{"formula": "rhombohedral Zn3Al2Te6", "sg": "R3, no. 146", "xc": "MACE-MPA-0 (machine-learned potential)", "heat of formation [eV per atom]": -0.48}
{"formula": "Cd5S3Te2", "sg": "I-4m2", "xc": "DFT-HSE06", "calculated Eg [eV]": 1.37, "measured": "CdS0.6Te0.4 (alloy): optical gap = 1.54 eV (film, direct allowed transition, Tauc plot)"}
{"formula": "tetragonal MoRuNi2", "sg": "I4/mmm, no. 139", "xc": "LAK", "heat of formation [eV per atom]": 0.10}
{"formula": "In2AlNAs2", "sg": "I-4m2", "case": "+1% biaxial strain in the (001) plane, other dimensions held", "xc": "DFT-PBEsol", "strain energy per atom [meV per atom]": 2.226, "mean in-plane stress σ∥ (positive = tensile) [GPa]": 1.701}
{"formula": "tetragonal LaLuH4", "sg": "P4/mmm, no. 123", "case": "(1,1) superlattice", "xc": "DFT-r2SCAN", "atomic volume [Å3/atom]": 12.6}
{"formula": "RaNaSF", "sg": "P4/nmm", "xc": "DFT-r2SCAN", "conduction-band effective mass [mₑ]": 0.31}
{"formula": "rhombohedral Sn3Ge2SiN8", "sg": "R3m, no. 160", "case": "pressurized to 6 GPa", "xc": "HSE12", "calculated Eg [eV]": 2.53}
{"formula": "tetragonal SrYSn4", "sg": "I-4m2, no. 119", "xc": "DFT-PBEsol", "heat of formation [eV per atom]": -0.44}
{"formula": "trigonal MgZn5Te6", "sg": "P3m1, no. 156", "xc": "DFT-r2SCAN", "remark": "doubtful", "c-axis phonon thermal conductivity κph at T = 300 K [W/(m·K)]": 9.597}
{"formula": "orthorhombic YInO3", "sg": "Pnma, no. 62", "case": "pressurized to 1.5 GPa", "xc": "HISS+SOC", "calculated minimum direct band gap [eV]": 5.414}
{"formula": "fluorite-type BaCl2", "xc": "DFT-r2SCAN", "lattice parameter a [angstrom]": 7.333, "mass per unit volume [g cm⁻³]": 3.507, "average nearest-neighbour interatomic distance [angstrom]": 3.175, "average distance from Ba to its 8 nearest neighbors [angstrom]": 3.175, "measured": "a = 7.34 Å (fluorite); BaCl2 (Pnma): density = 3.9 g/cm³ (298 K)"}
{"formula": "monoclinic Ba2LaTaO6", "sg": "P2_1/c, no. 14", "xc": "DFT-r2SCAN", "lowest Γ-point phonon frequency excluding acoustic modes (imaginary reported as negative) [cm^-1]": 29.74, "⟨ε∞⟩": 4.311, "long-wavelength index of refraction (isotropic average)": 2.076}